compound	space group	case	theory	remark	result
HfO₂:(Gd,Ta) in the polar Pca2₁ phase, on 12.5% and 12.5% of cation sites respectively	-	σ = 0, Hf₂₄Gd₄Ta₄O₆₄ SQS (one configuration), homogeneous P reversal through Pbcm, O anions traversing the metal planes	GGA-PBEsol	the same calculation in r2SCAN+rVV10 missed its lab check; real films switch at far lower fields	intrinsic coercive field from the maximum slope of the switching path, forward 17.2 MV/cm; intrinsic coercive field from the maximum slope of the switching path, backward 18.0 MV/cm
H₂O₂ + Si(GeH₃)(SiH₃)₂(SiH₂OH) reaction yielding H₂O + Si(GeH₃)(SiH₃)₂(OSiH₂OH) in water	-	un-ionized molecules at 1 M in pure water, without explicit solvation	ωB97M-V/SMD//B3LYP-D4	checked against only a few measurements	Gibbs free energy change for the reaction at 25 °C -498.9 kJ mol⁻¹; electronic energy of reaction -515.3 kJ mol⁻¹
polar orthorhombic (Pca21) Hf0.5Zr0.5O2 with Ti on 12.5% of the cation sites	-	stress-free, one quasi-random Hf14Zr14Ti4O64 cell, single domain, axis 1 the long one and 3 along the polarization as counted from fluorite	r2SCAN+rVV10	-	clamped-ion elastic stiffness constant c33 442 GPa
tetragonal tantalum trialuminide	I4/mmm	aluminum-site vacancy, Al3Ti-type (D0_22) structure, site symmetry -4m2, multiplicity 4	r²SCAN	-	relaxation volume V_rel calculated with a supercell of 108 lattice sites -2.1 Å^3